Calculations on rhombohedral ordered Mg₀.₈Zn₀.₂O (space group R3m, rhombohedral) with SevenNet-l3i5 (machine-learned potential) (remark: without LO-TO splitting) yield a maximum zone-center phonon frequency (no LO-TO splitting) of 614 cm⁻¹.